DFT results

r2SCAN with semicore states run on a-In–Ga–Zn–O with cation ratio In:Ga:Zn = 1:2:1, In atom (bonded to 5 O at 2.05 to 2.28 Å), quenched structure 4, no defects (remark: such values missed their lab check, which had only other elements; a learned potential made the glass) finished: ¹¹⁵In quadrupolar coupling constant C_Q = -254 MHz
r2SCAN with semicore states run on a-In–Ga–Zn–O with cation ratio In:Ga:Zn = 5:1:3, In atom (bonded to 6 O at 2.08 to 2.43 Å), quenched structure 2, no defects (remark: such values missed their lab check, which had only other elements; a learned potential made the glass) finished: ¹¹⁵In quadrupolar coupling constant C_Q = -252 MHz